Simulation summary

Fd-3m La2Hf2O7(110) on F-43m YNiBi(110) was studied in r2SCAN+rVV10 with HSE06 band edges, where its valence-band edge of the film above that of the substrate equals -4.81 eV and its conduction-band edge of the film above that of the substrate equals 0.87 eV.
Within DFT (r2SCAN), ErSi deposited on 4H-SiC(0001) is found to have a specific interfacial energy of 2.01 J/m².
Within r2SCAN+rVV10, a film of Ir(111) on AlN(10−10) (remark: this method failed its lab check) is found to have an interfacial cleavage energy of 2.86 J/m², an adhesion work (no more than twice the surface energy of the metal) of 2.86 J/m² and a θc of 91 degrees.
Within r2SCAN+rVV10, rutile-type IrO2(100) grown on orthorhombic La2TiO5(001) is found to have a d_min (film–substrate) of 1.86 Å and an interface dipole of 2.25 eV.
Within r2SCAN with HSE06 band edges, TaIr deposited on InP(100) (remark: this method failed its lab check) is found to have a φBn of 0.25 eV and a φBp of 1.09 eV.
crystalline Pt3Sc on top of HfO2, interfacial oxygen 7 nm⁻² was studied in r2SCAN with HSE06 band edges (remark: a learned potential made the glass; doubtful), where its φBp equals 2.437 eV.
Al0.8125Ga0.1875N/Al0.9375Ga0.0625N, strained to AlN (0001) was studied in HSE06 with spin–orbit coupling (remark: this method failed a lab check: barrier for holes), where its valence-band edge of the first layer above that of the second layer equals 0.049 eV.
a film of TiAl(101) on NiSi(011) was studied in r2SCAN+rVV10 (remark: this method failed its lab check), where its interfacial cleavage energy equals 3.15 J/m², its adhesion work (no more than twice the surface energy of the metal) equals 3.15 J/m² and its θc equals 57 degrees.
Within HSE06 with spin–orbit coupling, Cd0.625Mg0.375Se0.875Te0.125/Hg0.4375Cd0.1875Mg0.375Se on GaSb(001) is found to have a conduction-band edge of the second layer above that of the first layer of -0.592 eV, a valence-band edge of the first layer above that of the second layer of -0.018 eV, a calculated band gap Eg of the first layer of 1.840 eV and a calculated band gap Eg of the second layer of 1.230 eV.
Within DFT (r2SCAN), TiH2 deposited on Si(100) is found to have a specific interfacial energy of 1.23 J/m².
Within r2SCAN+rVV10, P-6m2 LiPd(10-11) on P63mc ZnO(10-10) (remark: this method failed a lab check: work of separation) is found to have a work of separation (WoS) of 1.65 J/m².
Within r2SCAN with HSE06 band edges, crystalline MoVN2 on top of HfSiO4 (remark: a learned potential made the glass; doubtful) is found to have a φBp of 4.317 eV.
a film of Al(001) on YAlO3(100) was studied in r2SCAN+rVV10 with HSE06 band edges, where its φBn equals 2.58 eV.
Within HSE06 with spin–orbit coupling, In0.3125Ga0.6875As0.4375Sb0.5625/InAs, strained to GaSb (001) is found to have a conduction-band edge of the second layer above that of the first layer of -0.404 eV, a valence-band edge of the first layer above that of the second layer of 0.408 eV, a calculated band gap Eg of the first layer of 0.259 eV and a calculated band gap Eg of the second layer of 0.263 eV.
Within r2SCAN+rVV10, a film of Ni(001) on MgTiO3(10−14) is found to have an interfacial separation of 1.39 Å.
Within r2SCAN+rVV10, tetragonal Zr2Ni(101) grown on trigonal SrMg2As2(10-11) (remark: this method failed a lab check: work of separation) is found to have a work of separation (WoS) of 1.63 J/m².
ErGa3 deposited on Si(100) was studied in DFT (r2SCAN), where its specific interfacial energy equals 0.82 J/m².
Within r2SCAN+rVV10, full-Heusler Co2FeAl(111) grown on rhombohedral CrCl3(0001) (remark: this method failed a lab check: work of separation) is found to have a work of separation (WoS) of 1.05 J/m².
Within r2SCAN+rVV10 with HSE06 band edges, hexagonal InGaO3(0001) grown on trigonal GeO2(10-10) is found to have a valence-band edge of the film above that of the substrate of 0.38 eV and a conduction-band edge of the film above that of the substrate of -1.76 eV.
Within r2SCAN+rVV10, I4/mcm Ta5Ge3(110) on Pm-3n W(110) is found to have a work of separation (WoS) of 5.49 J/m², a d_min (film–substrate) of 2.51 Å and a work function difference (film minus the substrate) of 0.00 eV.
Within r2SCAN+rVV10 with HSE06 band edges, C2/c GdNbO4(110) on P-3m1 Nd2O2Se(01-11) (remark: 4f levels left out) is found to have a valence-band edge of the film above that of the substrate of -2.18 eV and a conduction-band edge of the film above that of the substrate of 0.02 eV.
BaSnO3/La0.5Bi0.5Al0.25Sc0.75O3 on NdScO3(001) was studied in a dielectric-dependent hybrid with spin–orbit coupling (remark: this method failed a lab check: barrier for electrons), where its conduction-band edge of the second layer above that of the first layer equals 1.724 eV.
Within DFT (r2SCAN), Ba on top of HfO2 (remark: a learned potential made the glass; this method failed a lab check: effective work function on HfO₂) is found to have an effective work function (EWF) of 3.299 eV.
W(111)/ML Sb2Te3 was studied in r2SCAN+rVV10 (remark: the sheet didn't stay whole), where its unrelaxed interfacial cleavage energy equals 4.137 J/m², its interfacial spacing equals 1.687 Å, its contact work function equals 4.221 eV and its change in vacuum level upon adsorption of the 2D material equals 0.384 eV.